Simulation summary

MgMn$_{2}$Mo$_{3}$O$_{12}$ [No. 13] was studied in r²SCAN+U, where its rigidity modulus equals 33 GPa and its modulus of elasticity equals 91 GPa.
LaLuSe$_{3}$ [No. 63] was studied in r²SCAN+rVV10, where its rigidity modulus equals 35 GPa and its modulus of elasticity equals 90 GPa.
Within r²SCAN, TaW [No. 65] is found to have a rigidity modulus of 77 GPa and a modulus of elasticity of 210 GPa.
Within r²SCAN+U, Zn$_{7}$Ni$_{8}$PdO$_{16}$ [No. 166] is found to have a rigidity modulus of 83 GPa and a modulus of elasticity of 218 GPa.